{"compound": "SiGe7", "space_group": "Cmm2", "system": "-1% biaxial strain in the (110) plane", "method": "HSEsol", "computed widest band gap in the vicinity of the Fermi level [eV]": 0.703, "computed E_LUMO − E_HOMO [eV]": 0.703}
{"compound": "ScTi3N4", "space_group": "Pm-3m", "system": "Ti-site Mg, sublattice concentration 1/12", "method": "MACE-MPA-0 (machine-learned potential)", "ΔE_sub [eV]": 1.39}
{"compound": "InAlNSb", "space_group": "R3m", "system": "neutral interstitial F, 28-atom supercell", "method": "DFT-LDA", "maximum displacement of a host atom from its unrelaxed position [Å]": 0.254}
{"compound": "In3GaAlP5", "space_group": "R3m", "method": "GFN1-xTB (tight binding)", "elastic constant C44 [GPa]": 25.95, "Poisson's ratio νH in the Hill approximation": 0.316, "empirically predicted hardness HV [GPa]": 4.398}